Simulation summary

At the PBEsol at r2SCAN's lattice level, a nearest-neighbor Ga_Mg–H_i pair in MgO (magnesium oxide) [Fm-3m, no. 225] (trigonal C_3v center, charge q = -2) shows a defect bond length d_H-Ga from a single-k-point calculation in the 78-site supercell of 1.710 angstrom.
According to r²SCAN, a nearest-neighbor V_Sb–H_i pair in zinc-blende gallium antimonide [F-43m, no. 216] (trigonal C_3v center, charge q = +2) has a defect bond length d_H-Ga from a single-k-point calculation in the 64-site supercell of 1.591 angstrom and a total spin moment m_spin of 0 μB.